First-principles data

As measured, bulk InSe (rhombohedral, R3m) has a smallest direct gap of 1.35 eV. An ultrathin sheet of gamma-InSe (number of layers: 2) was studied in LDA, where its calculated lowest direct band-gap energy E_dir equals 0.946 eV.

the (100) NiZnGa4 surface (C2/m, monoclinic) (slab thickness = 6.7 Å) was studied in LDA (remark: doubtful: the k-mesh, or the interpolation on it, may be too coarse), where its electronic density of states near the Fermi level (within about 0.2 eV) equals 0.490 states/eV per atom.

A neutral vacant N site (site 2 of 2) in beta-Si3N4 (supercell size: 28 atoms, chemical potential limit: Si-rich) was studied in PET-OMat-S (machine-learned potential), where its E_form equals 2.9 eV.

Neutral Zr on the Ti site in HfZrTiN3 (P3m1, trigonal) (in-plane strain: +1.5% biaxial, plane: (0001), cell size: 24 atoms, μi = μi(pure element)) was studied in PET-OMAD-S (machine-learned potential), where its E_form equals -0.1 eV.

Within PET-OMAD-S (machine-learned potential), K2Ba3Sr2Ca (R3m) is found to have an incompressibility of 8 GPa.

Within LDA, the neutral Li interstitial in orthorhombic KNbO3 (30 atoms per supercell, pure elements as reference) (remark: doubtful: it includes the strain energy of another functional's geometry) is found to have an E_form of -0.9 eV.

Within LDA, the (11-20) CdMnSSe surface (R3m, rhombohedral) (slab thickness = 3.8 Å) (remark: not the ground state) is found to have a valence band maximum below the vacuum level of 4.9 eV.

An ultrathin sheet of TaSTe (R3m, rhombohedral) (number of layers: 2) was studied in r²SCAN+D3(BJ) (remark: doubtful), where its WF equals 5.0 eV.

ordered Mg0.5Zn0.5Cl2 (C2/m, monoclinic) was studied in PET-OMat-S+D3(BJ) (machine-learned potential), where its incompressibility equals 24 GPa.

ordered Si0.5Sn0.5 (P-6m2, hexagonal) was studied in LDA, where its Γ-point frequency of the computational cell's topmost phonon branch equals 448.6 cm^-1.

the (11-20) ordered Ge0.75Si0.25 surface (P3m1, trigonal) (H-capped slab of thickness 7.9 Å) was studied in GGA-PBE, where its calculated lowest direct band-gap energy E_dir equals 1.761 eV.

Within SevenNet-0+D3(BJ) (machine-learned potential), an ultrathin sheet of Mg4H2O5 (P-3m1, trigonal) (1-layer slab) is found to have a ΔHf of -2.4 eV atom⁻¹.

the (110) ZrSnS4 surface (Imma, orthorhombic) (slab thickness = 7.7 Å) was studied in PET-OMAD-S (machine-learned potential), where its surface energy γ equals 0.4 J/m^2.

A neutral vacant Zr site in a sheet of Hf2ZrS6 (36 atoms per supercell, pure elements as reference) was studied in GGA-PBE (remark: doubtful: it includes the strain energy of another functional's geometry), where its E_form equals 7.1 eV.

Within GGA-PBE, the (001) surface of CoNiGeSi (P21) (9.1 Å film) is found to have an electronic density of states near the Fermi level (within about 0.2 eV) of 0.454 states/eV per atom.

Within GGA-PBE, La2ScAlO6 (R-3, rhombohedral) is found to have a calculated lowest direct band-gap energy E_dir of 4.328 eV.

Within r²SCAN, the (110) surface of BaWO4 (I41/amd) (11.3 Å film) is found to have a valence band maximum below the vacuum level of 7.4 eV.

the (110) CoCuAs4 surface (P-1, triclinic) (slab thickness = 11.6 Å) was studied in PW91, where its electronic density of states near the Fermi level (within about 0.2 eV) equals 0.533 states/eV per atom.

Within PBEsol+U, Cs2MnHgF6 (Fm-3m, cubic) is found to have a largest local magnetic moment (spin contribution) of 3.201 μ_B.

Within r²SCAN, the (010) TaNb2CN2 surface (Immm, orthorhombic) (slab thickness = 8.8 Å) is found to have a WF of 3.1 eV.

Experiment gives Ti2N (P42/mnm) a = 4.945, c = 3.034 Å (rutile) and a density of 4.913 g/cm³ (X-ray density). Within GGA-PBEsol, anti-rutile Ti2N is found to have a lattice parameter a of 4.909 Å, a lattice parameter c of 3.007 Å, a D_calc of 5.028 g/cm³, an average nearest-neighbor distance of 2.061 Å and a minimum distance between any two atoms of 2.061 Å.

Neutral Se on the Te site in PtSeTe (P3m1, trigonal) (27 atoms per supercell, pure elements as reference) was studied in PET-OMAD-S (machine-learned potential), where its E_form equals 0.0 eV.

ordered Hf0.5Ti0.5O2 (P2/c, monoclinic) was studied in GGA-PBE, where its mean Hf–neighbor distance (6 nearest neighbors) equals 2.075 Å.

Within LDA, the (010) Ga2AlAs3 surface (Imm2, orthorhombic) (slab thickness = 12.2 Å) is found to have a valence band maximum below the vacuum level of 5.3 eV.